First-principles data

the isolated neutral Ru–Re diatomic system (lowest-energy state found, with respect to the isolated atoms) was studied in scalar-relativistic MP2 (remark: not checked against measurements; lacks spin-orbit coupling, which matters here; far from CCSD(T), as second order isn't enough), where its two-body interaction energy at 1.5 Å separation equals 11.15 eV and its two-body interaction energy at 1.6 Å separation equals 3.406 eV. the isolated neutral C–Nb diatomic system (most stable electronic state found) was studied in scalar-relativistic r²SCAN, where its gap from the lowest to the next electron configuration found with the atoms 1.4 Å apart equals 0.48 eV and its gap from the lowest to the next electron configuration found with the atoms 1.5 Å apart equals 0.46 eV. The reaction OMe* + BuSH → SBu* + MeOH (BuSH = butanethiol) on alpha-cristobalite SiO2(101) with 4.9 surface OCH3 sites/nm² (supercell area of 1.63 nm²) was studied in ωB97M-V//r²SCAN+rVV10 (remark: not checked against measurements), where its energy change of reaction from isolated reactants to adsorbed products equals -0.06 eV, its reaction energy including product desorption, relative to the separated reactants equals 0.36 eV and its ΔE_des (gaseous product) equals 0.42 eV. fcc NbH2 was studied in rev-vdW-DF2, where its phonon cutoff frequency ν_max, excluding LO–TO splitting equals 1392 cm^-1, its E_ZPE equals 0.163 eV/atom and its molar vibrational entropy at 298 K (per mole of formula units) equals 35.0 J/(mol K).